Calculated properties

When a single Cu adatom at a triangular-microfacet step edge (B step) on the (0001) face of Ti is calculated with r²SCAN+rVV10 (remark: this method missed its lab check on barriers), the E_a for hopping on the upper terrace is 0.098 eV, the E_a for hopping along the step foot is 0.318 eV, the step-edge crossing barrier for a downward hop, referenced to the adatom at the upper edge is 0.782 eV, the step-edge (Ehrlich–Schwoebel) barrier for interlayer hopping, descent saddle minus terrace saddle is 0.627 eV, the energy barrier for an adatom at the upper step edge to descend by exchange with a step-edge atom is 0.267 eV and the Ehrlich–Schwoebel barrier for exchange (step-descent saddle energy minus terrace saddle energy) is 0.112 eV.
When a single Sn adatom at a square-microfacet (A-type) step on the Ru(0001) surface is calculated with DFT-PBEsol (remark: the same calculation in r2SCAN+rVV10 missed its lab check on barriers), the E_a for hopping on the upper terrace is 0.138 eV, the E_a for hopping along the step foot is 0.512 eV, the step-edge crossing barrier for a downward hop, referenced to the adatom at the upper edge is 0.326 eV, the step-edge (Ehrlich–Schwoebel) barrier for interlayer hopping, descent saddle minus terrace saddle is 0.419 eV, the energy barrier for an adatom at the upper step edge to descend by exchange with a step-edge atom is 0.823 eV and the Ehrlich–Schwoebel barrier for exchange (step-descent saddle energy minus terrace saddle energy) is 0.916 eV.
We ran RPBE on a single Sn adatom at a B step (with a triangular microfacet) of Au(111) (remark: the same calculation in r2SCAN+rVV10 missed its lab check on barriers) and found that its E_a for hopping on the upper terrace is 0.061 eV, its E_a for hopping along the step foot is 0.224 eV, its step-edge crossing barrier for a downward hop, referenced to the adatom at the upper edge is 0.368 eV, its step-edge (Ehrlich–Schwoebel) barrier for interlayer hopping, descent saddle minus terrace saddle is 0.272 eV, its energy barrier for an adatom at the upper step edge to descend by exchange with a step-edge atom is 0.064 eV and its Ehrlich–Schwoebel barrier for exchange (step-descent saddle energy minus terrace saddle energy) is -0.032 eV.